Computed values

GGA-PBEsol gives substitutional Fe on the Ag site at the 1/2⟨110⟩ edge dislocation in Ag (silver) in Fm-3m (Burgers vector 1/2⟨110⟩, line along ⟨112⟩, glide plane (111), one defect per 9.9 Å of line) a shortest interatomic distance to Fe in the bulk crystal of 2.82 angstrom, a Löwdin atomic charge on Fe (bulk) of 0.31 e and a m_Hirshfeld(Fe) in the bulk of 3.00 μ_B. r²SCAN gives substitutional Fe on the Si site at the C core of the Lomer edge dislocation in SiC (silicon carbide) in F-43m (Burgers vector 1/2⟨110⟩, line along ⟨110⟩, glide plane (001), core structure: 5/7 ring, one defect per 12.3 Å of line) (remark: the crystal between the cell's cores is strongly sheared) a Fe nearest-neighbour distance at the dislocation core (q = -1) of 2.07 angstrom, a Löwdin charge on Fe at the dislocation core in charge state -1 of 1.39 e, a m_Hirshfeld(Fe) at the dislocation core, q = -1 of 3.83 μ_B, a core-centre distance of the minimum-energy site, charge -1 of 3.1 angstrom and an excess Voronoi volume of its most stable site in the clean dislocation core, for charge state -1 of 19.8 %.